Simulation summary

cleavage of WO2Cl2* into WO2Cl* + Cl* on a tetragonal WSi2(112) slab terminated by Si and pre-covered by 4.8 CH3 per nm², surface cell area 1.24 nm²
functional: optB88-vdW//rev-vdW-DF2
remark: the same calculation in rev-vdW-DF2 missed its lab check on clean surfaces' barriers; the barrier may be far too high, as the path may not begin at the reactant's lowest pose; the saddle has no imaginary mode on a rigid slab; the surface itself rearranges; the layer rearranges into a higher form than its reference, and a lower one may exist
transition-state level on the energy profile, with the gas-phase reactant as zero: -0.21 eV
change in apparent activation energy relative to the clean surface, both measured from the gas phase: 2.03 eV

isolated Au adatom on strained Rh(111) (in-plane εxx = εyy = −1.5%)
functional: RPBE
remark: not checked against measurements
lowest-barrier direction's hop activation energy: 0.103 eV

interstitial Si near the interface of SiO2 on Si(001) (model 3), interface 1, 4.2 Å into a-SiO2, charge +2: bonded to 4 O, charge 0: bonded to 3 O + 1 Si
functional: HISS
remark: one site in one model; one charge is only metastable; the defect moves or rebonds away from this site; the same calculation in HSE06 missed its lab check
ε(+2/+1) − E_VBM, Si: -0.60 eV

baddeleyite (O2Zr), F–F complex (F_O–F_O), charge +1, spin 1/2, on the O site with 3 Zr at a mean 2.09 Å and the O site with 3 Zr at a mean 2.09 Å, about C1 symmetry, nucleus: Zr with 5 O at 2.11 to 2.20 Å and 2 F at 2.21 Å, with the most spin
functional: PBEsol on HSE06 geometries
integrated spin magnetization in the atom's Voronoi volume: 0.313 electrons

CNb (space group Fm-3m), vacancy-mediated Mn diffusion, Nb-site substitutional–vacancy pair, vacancy also on the Nb site
functional: r²SCAN
manganese Bader net charge in the minimum-energy state: 1.30 e
magnetic moment of the manganese atom in the minimum-energy configuration: 3.08 μ_B
defect relaxation volume in the ground state: -5.8 Å3
d_min(Mn-C) in the lowest-energy configuration: 2.09 angstrom

theta-Al2O3, O vacancy, O site, CN = 3 (Al), d_avg = 1.83 Å, M = 0 μB (q = +2), 1 μB (q = +1)
functional: r²SCAN
remark: one charge is never the lowest (negative U); such values missed their lab check
relaxation energy in charge state +2, from the equilibrium geometry of charge state +1: 2.38 eV
relaxation energy in charge state +1, from the equilibrium geometry of charge state +2: 2.24 eV

MeOH adsorbed on fluorinated bixbyite In2O3(111), with 10.1 F per nm², 0.56 intact molecules per nm²
functional: r2SCAN+rVV10
remark: one of several forms of this termination
Bader charge on the adsorbate (net, positive for electron loss): 0.09 e
adsorption-induced vacuum level shift: -0.38 eV

nitrogen vacancy near the Al2O3/GaN(0001) interface, d = 4.1 Å into GaN, interface 1: Ga-polar GaN(0001)/Al2O3
functional: TASK
remark: one site in one model; shallow levels aren't counted
thermodynamically stable charge state for EF at the GaN valence band maximum: 1 e
q(EF = E_CBM), GaN: -1 e